Simulation summary

Crystal  Space group  System  Theory  Remark  Result
F on N's site in a stack of monoclinic HfO2(010) between TiN(001) electrodes with 7.5 more O per nm²  -  in the electrode's outer plane at interface 1, at a site bonded to 5 Ti, 9.4×10¹³ per cm²  DFT-HSE06  one site in one model; includes a wider rearrangement of the stack; not checked against measurements  formation energy at the metal gate Fermi level, chemical potentials from F2 and N2 molecules -3.94 eV
the gas-phase silylation IrCl3 + SiH2Cl2 → Ir(SiHCl2)Cl2 + HCl  -  -  PBE0-D3(BJ)//ωB97X-D3(BJ)  not checked against measurements; strong spin-orbit coupling is left out  enthalpy of reaction at 298 K -94.9 kJ mol⁻¹
Si(100)-(2×1):H with one H per dimer Si atom  -  one impact of a neutral 50 eV Ar atom, incident at 55° from the normal, on a line that passes 1.07 Å from H 1.4 Å above the top and 1.85 Å from Si at the top, slab at 0 K, at the moment of the greatest force on the projectile  r2SCAN+rVV10 on r2SCAN geometries  not checked against measurements; one trajectory, not a mean  potential energy V (zero for the slab at rest with the projectile far away) 20.33 eV
cubic Y2O3  Ia-3  Si on Y's site next to interstitial O, charge +1, C1 symmetry  RPBE at r2SCAN's lattice  -  mean Si–O distance (defect Si to 3 O neighbours) 1.660 Å; O-O bond distance at the defect site 1.483 Å